compound  space group  case  method  remark  result
4H-SiC  P63mc  C on Si's site next to a vacancy of Si, 4H polytype, charge -1, Cs symmetry, atom: the defect's C, with 4 C as neighbours  r²SCAN  the ground state's spin is unsure  maximum eigenvalue of the atom's 3×3 on-site Hessian block (all other atoms frozen) 25.7 eV/Å²; on-site force constant along the intermediate principal axis (all other atoms fixed) 20.4 eV/Å²; lowest eigenvalue of the single-atom Hessian (all other atoms frozen) 16.8 eV/Å²
LaSi2 (lanthanum disilicide)  I41/amd  vacant lanthanum site  PBEsol + dilute-defect thermodynamics with r²SCAN vibrations  the same calculation in r2SCAN missed its lab check on diffusion in compounds  log10 ceq (per lattice site) at 400 °C, stoichiometric composition -8.2; log10 of the equilibrium defect site fraction (per lattice site) at 400 °C, 0.2 at.% La excess -18.6; log10 of the equilibrium defect site fraction (per lattice site) at 400 °C, 0.2 at.% Si excess -4.6
monoclinic hafnium oxide  P21/c  nitrogen-nitrogen pair (N_i–N_i), charge +1, spin 1/2, about C1 symmetry, nucleus: Hf with 7 O at 2.04 to 2.52 Å and 2 N at 2.12 to 2.64 Å, 2.12 Å from the atom with the most spin  PBEsol on HSE06 geometries  this charge is never the stable one  Voronoi atomic spin population ρ 0.016 electrons
electron-impact ion-pair formation from gas-phase BCl3(NH3) producing BCl3⁻ and NH3⁺  -  -  B2GP-PLYP-D3(BJ)//ωB97X-D3(BJ)  not checked against measurements  thermochemical onset at 0 K 10.55 eV
gas-phase dissociation Zr(MeCp)2Me⁻ → Zr(MeCp)Me + MeCp⁻  -  -  ωB97M-V//ωB97X-D3(BJ)  not checked against measurements; a ground state's spin is unsure  D(0 K) 3.35 eV
H-covered Si(110) surface, apart from the reacting sites  -  reaction SnH4(g) → SnH3* + H* (dissociative adsorption) at two top atoms that surface each other across a trough (bare Si and bare Si), 1.25 nm² supercell  rev-vdW-DF2//r²SCAN+rVV10  not checked against measurements  ΔE_ads before reaction (negative if bound) -0.21 eV; reaction energy relative to the separated reactants -2.66 eV
hydrogenated amorphous silicon nitride (SiN:H) with 20% H (modelled as Si44N62H26)  -  reaction Si-H + HF → Si-F + H2 of one molecule with one Si-H bond, at one 1.47 Å bond picked as typical, with the attacked Si bonded to H at 1.47, N at 1.72, N at 1.75 and N at 1.85 Å, and the leaving H to 1 Si  PBE0-D3(BJ) on r²SCAN+rVV10 geometries  not checked against measurements; the glass is a bond-switching model; other bonds change too  energy of the pre-reaction complex relative to the gas-phase molecule and the bare glass -0.10 eV
O2⁻ + O dissociation channel of electron attachment to an isolated O3 molecule  -  parent molecule: ozone  CCSD(T)//ωB97X-D3(BJ)  not checked against measurements  thermochemical onset at 0 K 0.30 eV
splitting of the B–O bond of B(OH)2-OSi(OH)3 (a molecular model of borosilicate glass) on reaction with H2SO4 in water  -  3 extra explicit H2O, [preassociated etchant] = 1 M, associative mechanism  ωB97M-V/SMD//B3LYP-D4  this method missed its lab check  gas-phase electronic term ΔE‡_gas of the Gibbs energy of activation at 25 °C -79.4 kJ mol⁻¹; continuum solvation component of the Gibbs free energy barrier at 25 °C 66.4 kJ mol⁻¹; ZPE contribution to ΔG‡ at 25 °C 9.5 kJ mol⁻¹; thermal enthalpy contribution to ΔG‡ at 25 °C -5.3 kJ mol⁻¹; entropy term (-TΔS) of the free energy barrier at 25 °C 68.6 kJ mol⁻¹
InGaZnO4 in a low-density amorphous state at 5.24 g/cm³  -  Ga atom (bonded to 5 O at 1.85 to 2.05 Å), pristine structure from quench run 1  r²SCAN  such values missed their lab check; a learned potential made the glass; the sign means little, as η is near 1  quadrupole interaction constant C_Q of the ⁷¹Ga nucleus 8.4 MHz; electric field gradient asymmetry parameter 0.98
(0001) face of α-quartz (SiO2) carrying 9.7 geminal silanol groups per square nanometre  -  ordered monolayer of the aminosilane C6H17NSi (O-H* + R-SiMe2(NMe2) → O-SiMe2R* + HNMe2, R = ethyl), 2.44 × 10¹⁴ molecules/cm², 2 per cell  rev-vdW-DF2  this kind of calculation missed its lab check; such changes were mostly too negative  work function change upon coating (vacuum level shift, no band bending) -1.01 eV
H-elimination step cyclo[CH2CH2CH2CH2CH2CH2CH2CH]* → cyclo[CH2CH2CH2CH2CH2CH2CHCH]* + H* on an Ir(111) slab  -  -  RPBE//rev-vdW-DF2  not checked against measurements  reaction energy with each species adsorbed separately -0.42 eV
unsupported w-GaN(0001) film (P6_3mc, 2 cation layers)  -  2×2 cell (35 Å²), adsorbed ion pairs at 3 per cell, F⁻ on the positive face, H⁺ on the negative face  HSE06 on r²SCAN+rVV10 geometries  not checked against measurements; sensitive to the arrangement of H; the k-mesh can miss a band edge  ionization potential (IP) on the positive-polarization side 7.70 eV; ionization potential of the negatively polarized surface 4.71 eV; EA of the positively polarized surface 4.47 eV; electron affinity χ of the negatively poled surface 1.47 eV; calculated band gap (counting any surface states) 3.24 eV
α-alumina  -  vacancy-vacancy pair (Va_O–Va_O), lowest-energy configuration for each charge state  r²SCAN  not checked against measurements  trace of the relaxation volume tensor for q = +2, EF at the VBM 3.1 Å3; charge-state +2 relaxation volume, Fermi level pinned to the conduction band edge 19.0 Å3; dΔE_f/dε for (001) in-plane biaxial strain (positive in tension), q = +2, εF = 0 at the VBM 92 meV/%; rate of change of the formation energy with uniaxial-stress tensile strain along [100], q = +2, Fermi energy at the valence band edge, lowest value over orientations 11 meV/%; upper limit over orientations of the formation energy vs. tensile strain slope, uniaxial stress along [100], charge +2, Fermi energy at the valence band edge 58 meV/%
unimolecular decomposition of the isolated BCl(OH)2 cation to BCl(OH) + OH⁺  -  -  ωB97M-V//ωB97X-D3(BJ)  not checked against measurements  D(0 K) 7.94 eV
gaseous Si(CF3)  -  name: (trifluoromethyl)silicon  B2GP-PLYP-D3(BJ)//ωB97X-D3(BJ)  -  electron affinity (adiabatic) 1.81 eV
polar orthorhombic (Pca21) ZrO2 with In on 3.12% of the cation sites and Ta on 3.12% of the cation sites  -  fully relaxed, one Zr30InTaO64 SQS, lowest unconstrained polarization switching pathway found for 32 f.u.  r²SCAN  not checked against measurements  ΔEsw (switching barrier) 37.3 meV per formula unit
gas-phase dissociative electron attachment e⁻ + AlH2(iBu) → AlH2 + iBu⁻  -  -  ωB97M-V//ωB97X-D3(BJ)  not checked against measurements  thermochemical onset at 0 K 3.33 eV
Pd2 Si2 Y1  I4/mmm  -  RPBE  not checked against measurements  square of the intraband plasma energy along the a axis 20.2 eV²; (ħω_p,c)² 44.2 eV²
monoclinic (P21/c) HfO2 with P on 12.5% of the cation sites and compensating vacancies on 3.12% of the cation sites  -  stress-free, one quasi-random Hf27P4O64 cell  r²SCAN+rVV10  -  average Born effective charge of P 4.07 e; average Born effective charge of Hf 5.09 e; average Born effective charge of O -2.40 e
gas-phase ion-pair formation e⁻ + GeMe2Cl → GeMeCl⁺ + CH3⁻ + e⁻  -  -  PBE0-D3(BJ)//ωB97X-D3(BJ)  not checked against measurements  thermochemical onset at 0 K 10.51 eV
Al3 Pt2  P-3m1  Pt on Al's site paired with one Al vacancy  RPBE + transition-state theory with r²SCAN vibrations  the same calculation in r2SCAN missed its lab check on diffusion in compounds; its lowest form is 2 × Al vacancy plus Pt interstitial  log₁₀(Dd / cm² s⁻¹) of the defect itself at 300 °C, perpendicular to the c axis -10.5
a 5-atom Al cluster on Al(111)  -  unreacted with the surface  r²SCAN+rVV10  this method missed its lab check  energy of the heaped or upright form less the flat-lying form 0.48 eV
Ag  Fm-3m  interstitial B at the intrinsic stacking fault on (111)  RPBE on rescaled r²SCAN geometries (VASP)  not checked against measurements  ΔE_seg, most favourable site in the fault, negative values favouring segregation -0.098 eV
gas-phase reaction VOBr3 → VOBr2 + Br  -  -  ωB97M(2)//PBE0-D3(BJ)  -  bond dissociation energy at 298 K (as an enthalpy) 298.3 kJ mol⁻¹
amorphous In-Ga-Zn-O (In:Ga:Zn = 2:1:2)  -  O atom (bonded to 1 In, 1 Ga and 2 Zn; 3.64 Å from the defect) at interstitial H (charge -1; as H on metal; nearest metals Ga at 1.7 Å, Ga at 1.8 Å, In at 2.7 Å, Zn at 3.0 Å and Ga at 3.3 Å)  r²SCAN  such values missed their lab check; a learned potential made the glass; usually not the lowest form at this charge  NQCC C_Q for ¹⁷O 2.42 MHz; electric field gradient asymmetry parameter 0.82
bare W(110) vs. methylated amorphous SiO2 standing in for SiOCH, σ(Si-CH3) = 2.8 nm⁻², σ(OH) = 1.4 nm⁻²  -  initial uptake of tetrakis(dimethylamido)hafnium after the inhibitor (dimethylamino)trimethylsilane (100 Pa; a layer with a one-molecule gap in each cell wherever it stays, which leaves SiOCH with none), precursor supplied at 10 Pa  transition-state theory on r²SCAN+rVV10 (no better than guessing on published processes)  this method missed its lab check on sticking probabilities; first steps on ideal surfaces, not a film's selectivity; one patch of a glass that a learned potential made; the slab may have a lower form; this approach missed its lab check on selectivity; uptake on SiOCH may be too high; uptake on W(110) may be too high  log10 uptake rate on W(110) minus log10 uptake rate on SiOCH at 150 °C 0.0; log10 uptake rate on W(110) minus log10 uptake rate on SiOCH at 250 °C 0.0; log10 uptake rate on W(110) minus log10 uptake rate on SiOCH at 350 °C 0.0
two-atom system of uncharged Rh and Sb in free space  -  lowest-lying state found, classical elastic scattering, repulsive part of the interaction, vs. relative kinetic energy  scalar-relativistic PBE0  not checked against measurements  σm at 100 eV 5.31 Å²; σm at 300 eV 3.47 Å²; σm at 1000 eV 1.94 Å²; σm at 3000 eV 1.06 Å²
amorphous In-Ga-Zn oxide (In:Ga:Zn = 2:1:3)  -  metal with a share of the trapped electrons at an O vacancy (charge 0)  HSE06 on r²SCAN geometries  such values missed their lab check, which had only other elements; a learned potential made the glass; some sites may ionize in a larger cell; some sites include a lasting rearrangement of the glass  ¹¹⁵In C_Q magnitude (mean of 8 In sites) 284 MHz; minimum magnitude of the ¹¹⁵In quadrupolar coupling constant C_Q over 8 In sites 192 MHz; unsigned quadrupolar coupling C_Q of the ¹¹⁵In nucleus, greatest value among 8 sites where the species is In 472 MHz; 1σ scatter of absolute ¹¹⁵In C_Q values over 8 sites occupied by In 96 MHz; absolute value of C_Q(¹¹⁵In), averaged over the 3 sites with 3-fold oxygen coordination 320 MHz; absolute value of C_Q(¹¹⁵In), averaged over the 3 sites with 5-fold oxygen coordination 246 MHz
elementary step Mo(C6H6)2* + * → Mo(C6H6)* + C6H6* on Si-terminated Mo3Si(110)  -  -  rev-vdW-DF2  this method puts whole depositions too far uphill  reaction energy with each species adsorbed separately -2.21 eV
Ge-alloyed polar Pca2₁ ZrO2 with Ge on 9.38% of cation sites  -  zero external stress, random alloy modelled by one Zr29Ge3O64 SQS  r²SCAN+rVV10  the polar phase is strongly distorted  theoretical density 5.974 g/cm³; effective polar phonon frequency ω_eff 262 cm^-1
electron-attachment-induced NCO loss from gas-phase HfCl3(NCO) giving HfCl3⁻  -  -  r²SCAN-D4//ωB97X-D3(BJ)  not checked against measurements  thermochemical onset at 0 K 4.26 eV